First-principles data

| Formula | Space group | Case | Theory | Remark | Result |
|---|---|---|---|---|---|
| Au2Al | - | thin (001)-oriented layer, thickness ~11 Å, Ag replacing the outermost Au atoms | DFT-LDA | - | vacuum work function 4.37 eV |
| LiReO3 | R3c | (11-20) facet, film thickness 7.6 Å | HSE06 hybrid DFT | - | calculated bandgap energy 0.00 eV |
| CuCdAlS3 | Cm | neutral Cd vacancy, 36-atom cell, from the pure elements | SevenNet-l3i5 (machine-learned potential) | - | formation energy E_f 1.75 eV |
| K2MgCoH6 | P-3m1 | (11-20) facet, film thickness 5.7 Å | r2SCAN meta-GGA | - | specific surface energy 0.29 J/m² |
| D019 Ni3In | - | - | r2SCAN meta-GGA | - | DOS near EF (about ±0.2 eV) 0.845 states/eV per atom; spin polarisation of the electronic states near the Fermi level -62.35 %; highest spin moment of any atom 0.300 μ_B |
| YCo2Si2 | I4/mmm | - | rev-vdW-DF2 | - | DOS near EF (about ±0.2 eV) 0.584 states/eV per atom |
| MgAgBi | - | (110) film, about 12 Å thick, with Hg for the outermost Ag | BEEF-vdW | - | DOS near EF (about ±0.2 eV) 0.444 states/eV per atom |
| Sc5Ge3 | P63/mcm | vanadium-on-germanium substitution, sublattice concentration 1/12 | DFT-LDA | - | DOS near EF (about ±0.4 eV) 0.854 states/eV per atom; spin polarisation of the electronic states near the Fermi level -5.94 %; total spin moment ms of the cell 2.614 μ_B; highest spin moment of any atom 1.702 μ_B |
| TeSe2 | C2/m | - | HSE06+D3 | doubtful: it relaxed to a cell whose proportions differ from the given one's by over 8% | mean atomic volume 29.4 Å3/atom |
| ordered Zr0.25Ti0.75Te2 | R-3m | nanosheet, layer count 1 | r2SCAN meta-GGA | doubtful: it includes the strain energy of another functional's geometry | heat of formation -0.85 eV atom⁻¹ |
| TiTa | P4/nmm | - | r2SCAN meta-GGA | - | DOS near EF (about ±0.2 eV) 1.735 states/eV per atom; Fermi-surface average of vF 3.408 10⁵ m/s |
| Nb2Ru | I4/mmm | neutral N interstitial, 27-atom cell, Ru-rich | SOGGA | doubtful: it includes the strain energy of another functional's geometry | formation energy E_f -1.91 eV |